Calculated properties

HISS run on Sr-Rh compound Sr2Rh (space group Fm-3m), (111) face, slab thickness = 8.3 Å finished: density of states within about 0.2 eV of the Fermi level = 0.815 states/eV per atom
DFT-PBEsol run on platinum selenide (Pt3Se4) (space group I4_1/amd), Ni-for-Pt substitution (Ni_Pt) (6-fold site), 1 in every 12 substituted finished: substitution energy = -0.01 eV
DFT-r2SCAN run on calcium platinum aluminum silicide (CaPt2AlSi) (space group P4/nmm), (100) face, slab thickness = 8.3 Å finished: work function = 3.97 eV
DFT (LDA) run on 6R-TaS2, Pb-for-Ta substitution (Pb_Ta) (site 2 of 2), 1 in every 8 substituted finished: density of states within about 0.4 eV of the Fermi level = 0.450 states/eV per atom